Computed values

HSE06 (partly with r2SCAN force constants) + T-matrix and Boltzmann transport run on Ga1 In1 O4 Zn1 [R3m], Hf_In center, modeled as ordered, q = +1 defects at 1E20/cm³, no phonon scattering by electrons or holes (remark: the same calculation in r2SCAN missed its lab check on dopants that give free carriers; the defect's scattering is probably a little low; the real, disordered material conducts heat much less well) finished: phonon thermal conductivity normal to the c-axis at room temperature = 25.2 W/mK, lattice thermal conductivity along the c axis at room temperature = 18.2 W/mK
optB88-vdW//r2SCAN+rVV10 run on a-SiO₂ slab with 4.1 surface OH per nm², reaction [C8H17O3P]H* + RuO4 → [C8H17O3P]ORuO2(OH)* at a full inhibitor layer of octylphosphonic acid (bound by OctPO3H2 + OH* → PC8H18O3* + H2O; 4.1 per nm²), less one molecule per cell,, simulation cell cross-section 1.45 nm² (remark: not checked against measurements; one patch of a glass that a learned potential made; the reference layer relaxed to a lower form; the slab has a lower form) finished: energy change of reaction from isolated reactants to adsorbed products = -0.94 eV